the breaking of the silicon-silicon bond in SiH₂(OH)-SiH₂SiH₃ (a molecular model of silicon) by the OH⁻ ion in water (associative attack at 1 molar etchant, with 3 more water molecules included explicitly) was studied in LC-ωPBE-D3(BJ)/SMD//B3LYP-D4 (remark: this method missed its lab check), where its Gibbs energy barrier at 25 °C (largest rise from the reactants or any minimum reached first) equals 50.1 kJ/mol and its log10 of the Eyring rate per bond in s⁻¹ (25 °C, 1 mol/L of etchant) equals 4.0. the SiON wet-etch step in which HF cleaves the Si-N bond of the model cluster Si(NHSiH₃)(OSiH₃)(OH)-NHSiH₃ in water (associative attack at 1 molar etchant, with 3 more water molecules included explicitly) was studied in r²SCAN-D4/SMD//B3LYP-D4 (remark: this method missed its lab check; ωB97M-V's Si-N barriers are far below those from measured etch rates), where its Gibbs energy barrier at 25 °C (largest rise from the reactants or any minimum reached first) equals 48.2 kJ/mol and its log10 of the Eyring rate per bond in s⁻¹ (25 °C, 1 mol/L of etchant) equals 4.4. Si–Si bond oxidation in Si(OH)₃-SiH₂OH (Si cluster model) by aqueous HO₂⁻ (1 M etchant, +3 explicit H2O, multi-step oxidation) was studied in r²SCAN-D4/SMD//B3LYP-D4 (remark: this method missed its lab check; rough, as its top isn't a saddle), where its Gibbs energy barrier at 25 °C (largest rise from the reactants or any minimum reached first) equals 30.1 kJ/mol and its log10 of the Eyring rate per bond in s⁻¹ (25 °C, 1 mol/L of etchant) equals 7.5. Within ωB97M-V/SMD//B3LYP-D4, aqueous-phase Zr–O bond scission by HF + H₃O⁺ in the ZrO₂ model cluster ZrF₃-OZr(OH)₃ (3 further explicit waters, etchant at 1 mol/L, its parts already together, a second alternative to the lowest path found, a path on which the metal first binds the new group) (remark: this method missed its lab check; the metal has fewer neighbors than in many solids, so may react far more easily than its film; the metal may hold too few waters; ωB97M-V's barriers on metals are below measured ones; forms with a further bridge, which can be much lower, were left out) is found to have a Gibbs energy barrier at 25 °C (largest rise from the reactants or any minimum reached first) of 65.3 kJ/mol. Si–Ge bond cleavage in Si(GeH₃)₂(OH)-GeH₃ (a cluster model of SiGe) by F⁻ in aqueous solution (associative attack at 1 molar etchant, with 3 more water molecules included explicitly) was studied in LC-ωPBE-D3(BJ)/SMD//B3LYP-D4 (remark: this method missed its lab check; ωB97M-V's barriers for Ge and SiGe are far above those from measured etch rates), where its Gibbs energy barrier at 25 °C (largest rise from the reactants or any minimum reached first) equals 71.9 kJ/mol and its log10 of the Eyring rate per bond in s⁻¹ (25 °C, 1 mol/L of etchant) equals 0.2. Si–Ge scission in SiGe by F⁻(aq) with NH₄⁺(aq) (cluster model: SiH₂(GeH₃)-GeH₃) (direct reaction with 1 M pre-associated etchant without forming an adduct, 3 extra explicit solvent waters) was studied in ωB97M-V/SMD//B3LYP-D4 (remark: this method missed its lab check; rough, as its top isn't a saddle; a lower path may exist; ωB97M-V's barriers for Ge and SiGe are far above those from measured etch rates), where its Gibbs energy barrier at 25 °C (largest rise from the reactants or any minimum reached first) equals 90.3 kJ/mol and its log10 of the Eyring rate per bond in s⁻¹ (25 °C, 1 mol/L of preassociated etchant) equals -3.0. the Si(GeH₃)(SiH₃)(OH)-SiH₃/H2O etch reaction (SiGe cluster model, Si-Si bond breaking, aqueous) (competing associative path, not the lowest found, 3 extra explicit waters, pure water) was studied in LC-ωPBE-D3(BJ)/SMD//B3LYP-D4 (remark: this method missed its lab check), where its Gibbs energy barrier at 25 °C (largest rise from the reactants or any minimum reached first) equals 122.6 kJ/mol. Within LC-ωPBE-D3(BJ)/SMD//B3LYP-D4, HCl attack on a Si(OSiH₃)₂F-OSiH₃ cluster representing SiO₂ with Si–O bond rupture in aqueous medium (3 further explicit waters, etchant at 1 mol/L, its parts already together, a second alternative to the lowest path found, associative path) (remark: this method missed its lab check) is found to have a Gibbs energy barrier at 25 °C (largest rise from the reactants or any minimum reached first) of 92.7 kJ/mol. the aqueous cleavage of the Si-N bond of Si(NHSiH3)3-NH2 (a cluster model of silicon nitride) by water (helped by NH4⁺) (associative attack at 1 molar etchant, with 3 more water molecules included explicitly) was studied in ωB97M-V/SMD//B3LYP-D4 (remark: this method missed its lab check; the vibrations don't confirm a saddle; ωB97M-V's Si-N barriers are far below those from measured etch rates), where its Gibbs energy barrier at 25 °C (largest rise from the reactants or any minimum reached first) equals 56.4 kJ/mol, its log10 of the Eyring rate per bond in s⁻¹ (25 °C, 1 mol/L of etchant) equals 2.9 and its log10 of the second-order Eyring rate constant per bond in L mol⁻¹ s⁻¹ (25 °C, dilute limit) equals 2.9. the aqueous-phase Si–O bond-breaking reaction between HF and Si(OH)₃-OH (associative attack at 1 molar etchant, with 3 more water molecules included explicitly) was studied in LC-ωPBE-D3(BJ)/SMD//B3LYP-D4 (remark: this method missed its lab check), where its Gibbs energy barrier at 25 °C (largest rise from the reactants or any minimum reached first) equals 68.7 kJ/mol and its log10 of the Eyring rate per bond in s⁻¹ (25 °C, 1 mol/L of etchant) equals 0.8. the HF-mediated splitting of the Hf–O bond in the HfF₃-OSi(OH)₃ cluster model of hafnium silicate in aqueous media (explicit solvation by 3 extra H2O, etchant conc. 1 M, alternate mechanism to the lowest found, via initial addition of the new ligand to the metal) was studied in PBE0-D3(BJ)/SMD//B3LYP-D4 (remark: this method missed its lab check; the metal has fewer neighbors than in many solids, so may react far more easily than its film; the metal may hold too few waters; ωB97M-V's barriers on metals are below measured ones; forms with a further bridge, which can be much lower, were left out), where its Gibbs energy barrier at 25 °C (largest rise from the reactants or any minimum reached first) equals 41.0 kJ/mol. Within ωB97M-V/C-PCM//B3LYP-D4, Si-Si scission by F⁻(aq) (Si model cluster: SiHF₂-SiH₃) (associative attack at 1 molar etchant, with 3 more water molecules included explicitly) (remark: this method missed its lab check) is found to have a Gibbs energy barrier at 25 °C (largest rise from the reactants or any minimum reached first) of 63.0 kJ/mol and a log10 of the Eyring rate per bond in s⁻¹ (25 °C, 1 mol/L of etchant) of 1.8. the aqueous cleavage of the Si-O bond of Si(OH)3-OZr(OH)3 (a cluster model of a silicate of Zr) by OH⁻ (3 further explicit waters, etchant at 1 mol/L, an alternative to the lowest path found, associative path) was studied in ωB97M-V/C-PCM//B3LYP-D4 (remark: this method missed its lab check; the metal has fewer neighbors than in many solids, so may react far more easily than its film; the metal may hold too few waters; forms with a further bridge, which can be much lower, were left out), where its Gibbs energy barrier at 25 °C (largest rise from the reactants or any minimum reached first) equals 82.7 kJ/mol. Within PBE0-D3(BJ)/SMD//B3LYP-D4, the HF₂⁻-induced splitting of the Si–N bond of the water-solvated silicon nitride cluster SiF₃-NH₂ (associative attack at 1 molar etchant, with 3 more water molecules included explicitly) (remark: this method missed its lab check; another path, with a much lower barrier, may be taken instead; ωB97M-V's Si-N barriers are far below those from measured etch rates) is found to have a Gibbs energy barrier at 25 °C (largest rise from the reactants or any minimum reached first) of 47.8 kJ/mol and a log10 of the Eyring rate per bond in s⁻¹ (25 °C, 1 mol/L of etchant) of 4.4. Within PBE0-D3(BJ)/SMD//B3LYP-D4, the Si–O bond-breaking reaction in the etching of SiO₂ by aqueous HF₂⁻ with NH₄⁺, modeled by the Si(OSiH₃)₃-OH cluster (microsolvated by 3 additional H2O, c(preassociated etchant) = 1 mol/L, associative path) (remark: this method missed its lab check) is found to have a Gibbs energy barrier at 25 °C (largest rise from the reactants or any minimum reached first) of 55.5 kJ/mol and a log10 of the Eyring rate per bond in s⁻¹ (25 °C, 1 mol/L of preassociated etchant) of 3.1. the aqueous cleavage of the Si-O bond of SiF3-OSi(OH)3 (a cluster model of SiO2) by acid hydrolysis with H3O⁺ (3 further explicit waters, etchant at 1 mol/L, associative path) was studied in ωB97M-V/C-PCM//B3LYP-D4 (remark: this method missed its lab check; probably too high, as the hydronium must stay beside the bond), where its Gibbs energy barrier at 25 °C (largest rise from the reactants or any minimum reached first) equals 83.0 kJ/mol and its log10 of the Eyring rate per bond in s⁻¹ (25 °C, 1 mol/L of etchant) equals -1.8.